With B3LYP, we obtain for AlInP2 (Cm, monoclinic) (remark: doubtful: it includes the strain energy of another functional's geometry) a ΔE_mix vs. P63mc InP and P63mc AlP of 22.73 meV per atom.
Calculations on AlIn3P4 (Cm, monoclinic) with DFT (LDA) (remark: doubtful: it includes the strain energy of another functional's geometry) yield a ΔE_mix vs. P63mc InP and P63mc AlP of 12.64 meV per atom.